r²SCAN+rVV10 gives the reaction Ru(cymene)(C6H7)* + H2 → Ru(C6H7)(H2)* + cymene (with the co-reactant's H-H bond parted) on Cu2O(100) with 5.6 bridging OH per nm² (a model of copper's native oxide), carrying the product of Ru(cymene)(chd) → C16H21Ru* + H* (by C-H scission, and then H2O leaves to the gas, taking the surface's OH with it) (1.43 nm² cell) (remark: not checked against measurements; a lower path may exist; crowded by its periodic images; from a constrained structure, not a true saddle; the precursor's own reaction is doubtful) an activation barrier (from the adsorbed state) of 1.56 eV.

transition-state theory on HSE06-D3(BJ)//r²SCAN+rVV10 predicts that the reaction F* + MoCl5 → Cl* + MoFCl4 on non-crystalline Al2O3 with an areal fluorine density of 7.2 atoms nm⁻² (1.11 nm² surface unit cell, gas-phase pressure of 10 Pa) (remark: r2SCAN+rVV10 missed its lab check on sticking probabilities; includes a rearrangement of the surface; one patch of a glass that a learned potential made; other bonds change too; the adsorbed molecule has a nearly broken bond; the product can fall back, so it assumes a further step that takes 1 s; the slab has a lower form; with estimated vibrations) has a log10 of the net rate per site in s⁻¹, ignoring competing reactions (150 °C) of -0.8, a log10 of the net rate per site in s⁻¹, ignoring competing reactions (250 °C) of -0.5, a log10 of the net rate per site in s⁻¹, ignoring competing reactions (350 °C) of -0.6 and a log10 of the net rate per site in s⁻¹, ignoring competing reactions (450 °C) of -2.1.